## CdPd8Te6 (space group Pm, No. 6), middle impurity pair
HSE results
remark: doubtful: it includes the strain energy of another functional's geometry
interaction energy of the pair (negative for attraction): 0.005 eV

## ordered Sn0.2Ge0.8Se0.4Te0.6 (space group R3m, No. 160), (11-20) facet, t_film = 8.3 Å
LDA results
ionization potential: 4.88 eV

## MgSc4C2S (space group P-6m2, No. 187), (11-20) facet, t_film = 5.0 Å
r2SCAN+D3(BJ) results
surface energy: 1.86 J/m2

## NbMoSi2C4 (space group P3m1, No. 156), Sb-on-Si substitution (site 1 of 2), 1 out of 8
rev-vdW-DF2 results
density of states within about 0.4 eV of the Fermi level: 0.478 states/eV per atom

## Mn2Co4ZnIn (space group P4/mmm, No. 123)
LDA results
density of states within about 0.4 eV of the Fermi level: 1.081 states/eV per atom
spin polarisation near the Fermi level: 42.98 %
largest spin moment on one atom: 2.727 μB
magnetocrystalline anisotropy (positive for an easy axis): 0.006 meV/atom
magnetocrystalline anisotropy per volume (positive for an easy axis): 0.088 MJ/m³
orbital moment of the most magnetic element: 0.018 μB

## alpha-V2O5 (space group Pmmn), (100) surface, 7.1 Å film
LDA results
calculated band gap: 1.97 eV
experiment: bulk V2O5 (Pmmn): band gap 2.2 eV

## Nb3WMo2 (space group Cmmm)
HSE results
density of states within about 0.2 eV of the Fermi level: 0.551 states/eV per atom

## GaAl2N3 (space group P31m, No. 157), neutral Al vacancy (site 2 of 2), relative to the pure elements, supercell of 36 atoms
GGA-PBEsol results
formation energy: 9.51 eV

## Ti3Ta3Si4 (space group C2), neutral Ti vacancy (site 2 of 2), 30-atom cell, from the pure elements
GGA-PBEsol results
remark: doubtful: it relaxed to a cell whose proportions differ from the given one's by over 8%
formation energy: 3.87 eV

## K2HSBr (space group P21/m), (010) surface, 14.4 Å film
r2SCAN+D4 results
surface energy: 0.28 J/m2

## orthorhombic antiperovskite Ba3GeO, (1 0 0) facet, t_film = 11.3 Å
r2SCAN+rVV10 results
surface energy: 0.58 J/m2

## Nb6WC2N5 (space group P1), neutral N-on-C antisite (next to 6 Nb), 28-atom cell
r²SCAN results
density of states within about 0.4 eV of the Fermi level: 0.233 states/eV per atom

## AgAs2 (space group P2_1/c, No. 14), (0 0 1) facet, t_film = 11.6 Å
sX-LDA results
electron affinity: 4.97 eV

## Ca2Ag2CuNi7 (space group Pm, No. 6)
r²SCAN results
density of states within about 0.4 eV of the Fermi level: 0.971 states/eV per atom
shear modulus (Hill average): 57.46 GPa
Young's modulus (Hill average): 149.9 GPa
energy of mixing from CaAgCu4 and CaAgNi4 in the F-43m structure: 3.490 meV/atom
Poisson's ratio (Hill average): 0.304
longitudinal speed of sound in a polycrystal: 5.161 km/s

## Co6CuAu11In12 (space group P31m, No. 157)
GGA-PBEsol results
density of states within about 0.4 eV of the Fermi level: 0.772 states/eV per atom
spin polarisation near the Fermi level: -42.04 %
largest spin moment on one atom: 1.047 μB

## CuSnSbSe3 (space group P2_1/m, No. 11), (0 0 1) facet, t_film = 8.7 Å
SevenNet-l3i5 (machine-learned potential) results
surface energy: 0.10 J/m2

## Y2ScGe2 (space group P4/mbm, No. 127), (1 0 0) facet, t_film = 7.3 Å
LDA results
work function: 3.28 eV

## CrFePd3Pt3 (space group Amm2, No. 38)
r²SCAN results
density of states within about 0.4 eV of the Fermi level: 0.926 states/eV per atom
spin polarisation near the Fermi level: 21.72 %
largest spin moment on one atom: 3.533 μB
energy of mixing from CrFePt6 and CrFePd6 in the P4/mmm structure: -15.87 meV/atom

## ZrTa2 (space group P6_3/mmc, No. 194), (10-10) facet, t_film = 14.4 Å
r2SCAN+D3(BJ) results
surface energy: 2.48 J/m2

## TiAgZnIn (space group P4mm, No. 99), Cd-on-In substitution, 1 out of 8
r2SCAN+D3(BJ)-ATM results
density of states within about 0.4 eV of the Fermi level: 0.556 states/eV per atom

## primitive tetragonal YRh4B4, Ag-on-Rh substitution, 12.5% Ag-doped
GGA-PBEsol results
density of states within about 0.4 eV of the Fermi level: 0.383 states/eV per atom

## KZrTe2 (space group R3m, No. 160), (11-20) facet, t_film = 6.1 Å
optB88-vdW results
density of states within about 0.2 eV of the Fermi level: 0.393 states/eV per atom

## Y6GaTe5 (space group C2/m, No. 12), (0 1 0) facet, t_film = 12.8 Å
HSE results
calculated band gap: 0.00 eV

## TiMnO4 (space group P2/c, No. 13), neutral Mn on the Ti site, relative to the pure elements, supercell of 24 atoms
BEEF-vdW results
remark: not the ground state; doubtful: it includes the strain energy of another functional's geometry
formation energy: 3.99 eV